Simulation summary

MGGAC run on NaPbCoH₆ (Cm) finished: calculated min. direct gap = 2.410 eV
r2SCAN+D3(BJ) run on TiSnPtSe6 (P3m1), +1% uniaxial strain along [1-100] finished: mean atomic volume = 23.3 Å3/atom